DFT results

NaMoO3 (R-3c), started as R-3c | r2SCAN | computed bandgap energy: 0.00 eV
Hf6TaC7 (#166) | r2SCAN | computed bandgap energy: 0.00 eV